Simulation summary

Q: What does HSE06-D3(BJ)//r2SCAN+rVV10 give for the etch step (*O)2SiF2 + HF(g) + HF(g) → (*O)SiF3 + *OH + HF(g) (HF breaking the Si-O back bond, with a second HF as the proton's relay; once the site has reacted with 1 HF) on α-quartz SiO2(10-10) at 7.6 vicinal silanol groups/nm² (1.31 nm² cell) (remark: not checked against measurements; a better way to the gas may need less)?
A: The desorption energy E_des of the volatile product is 0.23 eV.

Task: estimate the HSE06-D3(BJ)//r2SCAN+rVV10 result for the etch step *Ga + *NH2 + HF(g) → *Ga-F + NH3(g) (HF turning NH2 into NH3; once the site has reacted with 1 HF) on (10-10) surface of GaN with one NH2 bonded to each outermost gallium atom and one H to each outermost nitrogen atom (0.99 nm² cell) (remark: not checked against measurements; a better way to the gas may need less).
Answer: desorption energy E_des of the volatile product 0.28 eV